formula & space group & system & theory & remark & result \\
\hline
CH3CHCH(ads) → CH2CHCH(ads) + H(ads) on the Rh(100) surface & - & - & harmonic transition-state theory on RPBE//rev-vdW-DF2 & - & log10(kf/s⁻¹) at 200 °C 8.9; log10(kf/s⁻¹) at 300 °C 9.6; log10(kf/s⁻¹) at 400 °C 10.0; log10 of the backward rate constant in site⁻¹ s⁻¹ at 300 °C and unit coverages 7.7 \\
hydrogenated amorphous silicon, with 10% H (modelled as H12Si108) & - & reaction Si-Si + CH3OH → Si-OCH3 + H-Si of one molecule with one Si-Si bond, at one 2.36 Å bond picked as typical, with the attacked Si bonded to 4 Si, and the leaving Si to 4 Si at angles of 88°, 102° and 111° to the bond & r2SCAN+rVV10 & a learned potential made the glass; some cells of the glass have a lower form; the highest of 3 saddles & zero-point energy correction to the transition-state energy relative to the free gas and the empty glass -0.09 eV \\
bixbyite In2O3 & - & Mo–vacancy defect pair (Mo_{In}–V_{In}), most stable configuration of each charge state & HSE06 hybrid DFT & not checked against measurements & V_rel (q = 0) 0.1 Å^3; biaxial strain coefficient of the defect formation energy ((001) plane, tensile positive), lowest value over all orientations, charge state 0 -42 meV/%; largest (most positive or least negative) strain derivative of the formation energy among defect orientations, (001) biaxial tension, q = 0 23 meV/%; minimum ∂E_form/∂ε over orientations, uniaxial tension along [110] with lateral relaxation, charge state 0 -19 meV/%; strain sensitivity of the defect formation energy under [110] uniaxial tensile stress, signed maximum over orientations (q = 0) 28 meV/% \\
zincblende SiGe & F-43m, cubic & B–O defect pair (B_{Si}–O_{i}), an ordered alloy, charge -1, C1 but nearly Cs symmetry, local vibrational mode: the 3rd highest of 6, mainly a stretch of Ge-B & r2SCAN meta-GGA & the structure may be metastable in r2SCAN; less sure, as it changed much with one k-point & KE(defect B)/KE(mode) 0.92; kinetic energy distribution (KED) fraction for one germanium atom 2.14 Å from the defect's boron 0.04; angle between ⟨111⟩ and the displacement of the defect B atom 12 deg \\
reaction Ru(C2H5)Cp(CO)2(g) + 71/8 O2(g) → Ru(s) + 9 CO2(g) + 13/4 H2(g) + 7/4 H2O(g) & - & - & optB88-vdW//rev-vdW-DF2 & this method missed its lab check, putting depositions too far uphill & E_elec(products) − E_elec(reactants) -36.44 eV; reaction free energy at 200 °C with each gas at 1 bar -38.85 eV; reaction free energy at 300 °C with each gas at 1 bar -39.28 eV; reaction free energy at 400 °C with each gas at 1 bar -39.73 eV \\
cubic HfN & Fm-3m, cubic & Ta dopant at an Hf lattice site, cation-plane coherent TB on (111), & r2SCAN meta-GGA & - & Bader charge of Ta at the site nearest the fault plane 1.46 e; dNN(Ta), site closest to fault plane 2.285 angstrom; net atomic charge of Ta from Bader analysis, far from the fault 1.69 e; shortest interatomic distance to Ta at a site far from the fault 2.277 angstrom; defect relaxation volume away from the fault, in the bulk-like region -2.0 Å^3 \\
β-Ga2O3 & C2/m & Fe on Ga's site next to N on O's site, charge +1, spin 5/2, on the Ga site with 6 O at a mean 2.00 Å and the O site with 3 Ga at a mean 1.87 Å, about Cs symmetry, nucleus: Ga with 4 O at 1.83 to 1.86 Å, 3.34 Å from the atom with the most spin, mean of 2 alike & r2SCAN on HSE06 geometries & the isotropic part lacks core polarization; in a test radical the isotropic part was over 25% off the all-electron value & ⁶⁹Ga isotropic hyperfine coupling 8.02 MHz; ⁶⁹Ga anisotropic hyperfine parameter b (A∥ = a + 2b) 0.85 MHz \\
F⁻ etching of the B–N bond of B(NH2)2–NHB(NH2)2 in water, a cluster representation of boron nitride & - & 3 added explicit waters, c(etchant) = 1 mol/L, along the associative path & ωB97M-V/SMD//B3LYP-D4 & this method missed its lab check & Gibbs energy change ΔG for forming the prereaction complex from the separated reactants at 25 °C 34.0 kJ/mol; Gibbs energy of activation Δ‡G for TS1 measured from the isolated reactants (formation of the B-F bond, 25 °C) 100.2 kJ/mol; Gibbs free energy at 25 °C of adduct intermediate Int1 referenced to the infinitely separated reactants 82.5 kJ/mol; relative free energy of the second transition structure (H transfer) at 25 °C, with the sum of the isolated reactants set to zero 104.1 kJ/mol; ΔG(IM2) relative to isolated reactants (adduct, T = 25 °C) 101.6 kJ/mol; relative Gibbs energy of TS3 (B-N scission, 25 °C, separated reactants = 0) 120.1 kJ/mol \\
H-saturated diamond(100)-(2×1) dimer rows, one H per dimer atom & - & etch step H2O2(g) → H2O (near the surface, with no covalent bond to it) + O (on a further C and a further H), with the surface's C-H parted (the first reaction of H2O2 near the C-C back bond of (*C)2(*CH)CH), simulation cell with a 1.01 nm² cross-section parallel to the surface & HSE06-D3(BJ)//r2SCAN+rVV10 & r2SCAN+rVV10 missed its lab check on barriers; another bond may react more easily; its electronic state is in doubt & E(TS) − E(adsorbed state) 1.83 eV; transition-state energy vs. reactants at infinite separation 1.65 eV; activation barrier in the reverse direction 4.78 eV; overall activation barrier (maximum energy increase from any state to a subsequent one) 1.83 eV \\
trigonal V2N & P-31m, trigonal & solute Be atoms, rich limits from the elemental reference phases or the onset of spontaneous vacancy formation, neglecting secondary compound phases & PBEsol on r2SCAN geometries & the same calculation in r2SCAN missed its lab check; this route is in doubt & equilibrium Ea for V-vacancy-assisted diffusion from the ground-state site, V-rich 5.42 eV; equilibrium activation energy for diffusion by the V vacancy mechanism, relative to its most stable site (N-rich limit) 3.52 eV \\
H-covered 4H-SiC(000-1) face (H:C = 1:1 in the top layer) after 3.1 H per nm² are replaced by Cl & - & simulation cell with a 0.98 nm² cross-section parallel to the surface & RPBE//r2SCAN+rVV10 & on the hexagonally stacked one of this polytype's two terraces; r2SCAN+rVV10 missed its lab check on level shifts & change in the vacuum level from the unmodified surface, with potentials aligned deep in the slab 1.23 eV \\
cubic Ni & Fm-3m, cubic & B–vacancy complex, ferromagnetic phase, vacancy content at equilibrium, exposed to 1 bar of B2H6 and 1 bar of H2, barring compound precipitation & RPBE & not checked against measurements & log10 of the equilibrium concentration of dissolved B in atoms per host atom at 100 °C -2.6 \\
non-crystalline In–Ga–Zn oxide with [In]:[Ga]:[Zn] = 10:1:1 & - & O atom (bonded to 3 In and 1 Zn; 3.45 Å from the defect) at an O vacancy holding one H (charge +1; as H on metal; the missing O was bonded to 2 In and 1 Ga; nearest metals In at 1.8 Å, In at 2.2 Å, Ga at 2.8 Å, In at 3.2 Å and In at 3.6 Å) & r2SCAN meta-GGA & such values missed their lab check; a learned potential made the glass & ¹⁷O quadrupolar coupling constant C_Q -4.66 MHz; EFG asymmetry parameter η 0.21 \\
WO2* → WO* + O* on Si-terminated tetragonal WSi2(112) with 12.1 O/nm² preadsorbed & - & 1.24 nm² of surface per periodic cell & optB88-vdW//rev-vdW-DF2 & the same calculation in rev-vdW-DF2 missed its lab check on clean surfaces' barriers; the surface itself rearranges; the layer rearranges into a higher form than its reference, and a lower one may exist; may include a further rebuilding of the surface; any barrier to entering the layer is left out; no saddle, and the path may rise further & energy of the highest point on the proposed path relative to the gas-phase reactant -2.77 eV \\
reaction Sc(Me-amd)Cp2(g) + 4 Al(CH3)3(g) → Al3Sc(s) + AlCp(g) + 19/2 C2H4(g) + 2 HCN(g) + 5 H2(g) & - & Me-amd: N,N'-dimethylacetamidinate & ωB97M-V with measured sublimation enthalpies and rev-vdW-DF2's formation energy of the solid & this method missed its lab check & reaction enthalpy ΔH at T = 298 K 12.65 eV \\
hexagonal La2O3 & P-3m1, trigonal & Si–O defect pair (Si_{La}–O_{i}), charge -1, on the O site with 4 La at 2.37 to 2.45 Å, atom: Si with 4 O at 1.63 to 1.68 Å, part of the defect & r2SCAN ΔSCF & such values missed their lab check; the frozen core may make Si's shifts 10 to 20% too large & Si 2p binding energy minus that of silicon substituting for lanthanum in charge state +1 -0.55 eV; initial-state contribution to the Si 2p core-level shift relative to substitutional Si on the La site in charge state +1 -0.52 eV; final-state component of the Si 2p CLS (vs. Si_La with q = +1) -0.03 eV \\
gas-phase dissociative ionization e⁻ + Ti(NMe2)4 → Ti(NMe2)3 + NMe2⁺ (rearranged) + 2 e⁻ & - & - & ωB97M-V//ωB97X-D3(BJ) & not checked against measurements & thermochemical threshold Eth(0 K) 9.01 eV \\
zincblende GaAs & - & Si–vacancy defect pair (Si_{As}–V_{As}), charge +2, Cs symmetry, local vibrational mode: the 2nd highest of 3 & r2SCAN meta-GGA & - & KE(defect Si)/KE(mode) 0.80; kinetic energy fraction of the mode localized on the larger contributor of the 2 Ga neighbors at 2.36 Å from the defect Si 0.10; squared amplitude of the normalised mass-weighted eigenvector on a Ga atom 2.36 Å from the defect Si, smaller of 2 such values 0.10; angle between ⟨110⟩ and the displacement of the defect Si atom 0 deg \\
interstitially incorporated Nb in amorphous Ta50Si20N30 & - & inserted into the largest voids, then relaxed, average over sites & RPBE on r2SCAN geometries & the same calculation in r2SCAN missed its lab check; a learned potential made the glass; single hops understate the barrier to diffusion & smallest single-jump activation barrier 1.59 eV \\
monoclinic As2Se3 & C2/m, monoclinic & substitutional Li on the As site (Li_{As}), 4i site, CN = 6 (Se), mean d = 2.68 Å & HSE06 hybrid DFT & - & nearest-neighbour distance dNN of Li (neighbour: Se), charge 0 2.60 angstrom; displacement of Li from the lattice site in charge state 0 0.37 angstrom; nearest-neighbour distance dNN of Li (neighbour: Se), charge -2 2.61 angstrom; displacement of Li from the lattice site in charge state -2 0.08 angstrom \\
amorphous Ga-Zn oxide (Ga:Zn = 1:2) & - & Zn atom (bonded to 4 O; 3.90 Å from the defect) at an O vacancy holding one H (charge +1; as H on metal; the missing O was bonded to 1 Ga and 3 Zn; nearest metals Zn at 1.7 Å, Zn at 2.3 Å, Zn at 2.5 Å, Zn at 2.6 Å and Ga at 3.3 Å) & r2SCAN meta-GGA & not checked against measurements; a learned potential made the glass; includes a lasting rearrangement of the glass; without the cell's charged background, about 0.2 eV higher per unit of positive charge; with the core hole its sign may differ & initial-state Zn 1s core-level binding energy shift relative to the Zn average in the defect-free film 0.20 eV; initial-state zinc 1s core-electron binding energy minus that of the same atom without the defect 0.18 eV \\
monoclinic HfO2 & P21/c & La on Hf's site next to Ta on Hf's site, charge +1, spin 1/2, about C1 symmetry, nucleus: Hf with 7 O at 2.00 to 2.42 Å, 2.09 Å from the atom with the most spin & DD-PBE0 on HSE06 geometries & - & local spin population from Voronoi analysis -0.013 electrons \\
aqueous [Zn(C5H10NO2S)(H2O)3]⁺ & - & octahedral, singlet, ligand bound by 1 amine N, 1 carboxyl O and 1 thioether S; ligand, in any protonation state: L-methioninate & B3LYP-D4/C-PCM with no outer waters & - & highest harmonic vibrational frequency 3832 cm⁻¹ \\
amorphous Ga-Zn mixed oxide with a molar Ga-to-Zn ratio of 1:1 & - & O atom (bonded to 1 Ga and 2 Zn; 2.94 Å from the defect) at an O vacancy holding one H (charge +1; as H on metal; the missing O was bonded to 1 Ga and 2 Zn; nearest metals Ga at 1.7 Å, Zn at 2.0 Å, Zn at 2.2 Å, Zn at 2.9 Å and Zn at 3.8 Å) & r2SCAN meta-GGA & not checked against measurements; a learned potential made the glass; without the cell's charged background, about 0.2 eV higher per unit of positive charge; with the core hole its sign may differ & initial-state O 1s core-level binding energy shift relative to the O average in the defect-free film -0.16 eV; initial-state oxygen 1s core-electron binding energy minus that of the same atom without the defect 0.16 eV \\
zircon-type HfSiO4 & - & substitutional Sn on the Hf site (Sn_{Hf}), spin magnetic moments of 1 and 0 μB in charge states -1 and -2, respectively & HISS & one charge is never the lowest (negative U); such barriers missed their lab check, and real ones can be far lower & classical electron trapping barrier from configuration-coordinate potential energy curves, defect charge -1 before capture 0.18 eV; Marcus barrier for electron capture in charge state -1 0.18 eV \\
amorphous In-Zn mixed oxide with a molar In-to-Zn ratio of 5:1 & - & H that isn't a hydroxyl's at an O vacancy holding one H (charge 0; with one electron trapped on metals) & HSE06 on r2SCAN geometries & not checked against measurements; a learned potential made the glass; such forms are almost never the stable ones; most sites may ionize in a larger cell; some sites ionize in HSE06; some sites have a separate and much higher structure than the next lower charge's & A_iso(¹H) (avg. of 7 sites) 43 MHz; lowest ¹H Fermi contact hyperfine coupling among 7 sites 15 MHz; highest ¹H isotropic hyperfine coupling A_iso among 7 sites 74 MHz; 1σ spread in A_iso(¹H) across 7 sites 23 MHz \\
cubic PtAl & P2_13, cubic & free-standing (100) nanofilm (thickness 1.22 nm), 10 atomic layers, Al/Pt termination on both surfaces, each cut 0.92 Å above the next Al/Pt layer, ordered Cl adlayer on the top surface at 4.2 atoms/nm², T = 300 K, transport along the higher-conductance in-plane <100> direction, projected onto atomic spheres & r2SCAN meta-GGA & - & fraction of the ballistic conductance carried by the adsorbed Cl atoms 2.1 %; fraction of the ballistic conductance carried by layer 1 from the top (Al/Pt) 11.1 %; fraction of the ballistic conductance carried by layer 2 from the top (Al/Pt) 12.7 %; fraction of the ballistic conductance carried by layer 3 from the top (Al/Pt) 9.3 %; fraction of the ballistic conductance carried by layer 4 from the top (Al/Pt) 8.8 %; fraction of the ballistic conductance carried by layer 5 from the top (Al/Pt) 7.9 % \\
clean 2×1-reconstructed Si(001) surface & - & band of the bend of SiH bonded to Ge and two Si (2 modes per cell) at the reacting site after the step SiHCl3(g) → SiCl3* + H* (at the two atoms of one dimer (bare Si and bare Ge)), cell covering 2.4 square nanometres & DFT (PBEsol) & the product may have lower forms & intensity-weighted harmonic frequency ΣI_iω_i/ΣI_i 580 cm⁻¹ \\
WN & Pm-3m & B trapped at a vacancy of W, B next to 3 N & r2SCAN meta-GGA & rough, from a coarse k-mesh & defect relaxation volume 2.3 Å^3 \\
unsupported (201) nanosheet comprising 8 cationic layers of antipolar Pbca-Hf0.5Zr0.5O2 & - & indices in the a, b, c = 10.0, 5.2, 5.1 Å setting, Hf/Zr alternating plane by plane, after adsorption of 6 H2O per side per 75 Å² cell & r2SCAN+rVV10 & not checked against measurements; some molecules are loosely bound and turn easily; sensitive to the arrangement of H & effective coordination number CN_eff for cation plane 7, starting from the termination with the higher vacuum level 6.9; effective coordination number CN_eff for cation plane 8, starting from the termination with the higher vacuum level 6.3 \\
inward hopping of H at the Mo (111) facet & - & 1.9 × 10¹⁴ H atoms/cm², from the preferred adsorption site to the preferred site up to 2.15 Å below the surface & r2SCAN+rVV10 on rescaled rev-vdW-DF2 geometries & the same calculation in rev-vdW-DF2 missed its lab check; run without spin, though it may be magnetic & overall classical barrier height (ZPE excluded) 1.54 eV \\
hexagonal GaN & - & Li–H defect pair (Li_{Ga}–H_{i}), charge +1, spin 1, about Cs symmetry, nucleus: Ga with 4 N at 1.93 to 1.95 Å, 1.95 Å from the atom with the most spin, mean of 2 alike, the higher in isotropic coupling's size of 2 such & PBEsol on HSE06 geometries & - & ⁶⁹Ga quadrupolar coupling constant CQ 8.79 MHz; local spin population from Voronoi analysis 0.000 electrons \\